Computed values

Within r²SCAN, La2FeRhGe4 in No. 38 is found to have an atomic volume of 20.4 Å^3/atom.